Simulation summary

Eu4OBr6 (P63mc) | r2SCAN+rVV10 | valence-band separation Ev1 − Ev2 within the VBM spin channel 0.00 eV